Computed values

1. hexagonal boron nitride, O substituting for N neighboring O substituting for N, charge state 0, C1 symmetry, experimental lattice parameters: GGA-PBEsol mean distance from O to 2 B neighbours (for the defect's O with the longer distance to its nearest B) 1.386 Å, mean distance from O to 2 B neighbours (for the defect's O with the shorter distance to its nearest B) 1.392 Å